With DFT (PBEsol), we obtain for a neutral La antisite on the In site (La_In) in CsCl-type InLa (Pm-3m, No. 221) (supercell size: 32 atoms) a density of states within about 0.4 eV of the Fermi energy of 0.827 states/eV per atom.
Calculations on a neutral Cs interstitial (Cs_i) in tetragonal CuPdCs2Cl6 (I4/mmm, No. 139) (30-atom cell, chemical potentials of the pure elements) with DFT (PBEsol) yield a ΔE_f of 1.0 eV.
Calculations on the (110) surface of BeO (F-43m) (10.8 Å film) with r2SCAN meta-GGA yield a specific surface energy of 1.7 J/m2.
With r2SCAN meta-GGA, we obtain for Ti4CoIr3Ge4 (Pm) a mean Ir–neighbor distance (12 nearest neighbors) of 2.755 Å and a mean Co–neighbor distance (12 nearest neighbors) of 2.716 Å.
Calculations on a (001) slab of monoclinic BiYO4 (P2/c, No. 13) (slab thickness = 8.2 Å) with HISS yield a calculated electronic band gap of 3.4 eV.
With BEEF-vdW, we obtain for a neutral Fe-on-Ni antisite (site 2 of 3) in FeNi5B6 (Amm2) (36-atom cell, from the pure elements) (remark: doubtful: it includes the strain energy of another functional's geometry) a ΔE_f of -0.3 eV.
Calculations on tetragonal GaAgPdPt (P4mm, No. 99) with PET-OMAD-S (machine-learned potential) yield a bulk elastic modulus of 161 GPa.
Calculations on a neutral Al vacancy (12-fold site) in LuFe4Al8 (I4/mmm) (26-atom cell, from the pure elements) with HSE06 hybrid DFT (remark: doubtful: it includes the strain energy of another functional's geometry) yield a ΔE_f of 2.0 eV.
Calculations on a neutral In monovacancy (V_In) in monoclinic InMg7 (C2/m, No. 12) (supercell size: 32 atoms) with HSE06 hybrid DFT yield a density of states within about 0.4 eV of the Fermi energy of 0.377 states/eV per atom.
Calculations on monoclinic SiO2 (P21/c, No. 14) with r2SCAN meta-GGA yield a lattice constant a of 8.522 Å, a b-axis length of 4.939 Å, a lattice parameter c of 9.801 Å, a crystallographic density D_x of 2.336 g cm⁻³, a mean distance to the closest neighbouring atom of 1.611 Å and a lattice angle β of the conventional cell of 124.1 deg. Experimentally, SiO2 (α) has a density of 2.6 g/cm³.
Calculations on a (100) slab of monoclinic SnAuAs (C2, No. 5) (slab thickness = 16.7 Å) with LAK yield a calculated electronic band gap of 0.0 eV.
With rVV10, we obtain for monoclinic GaCrSe3 (P21/m, No. 11) a bulk elastic modulus of 30 GPa.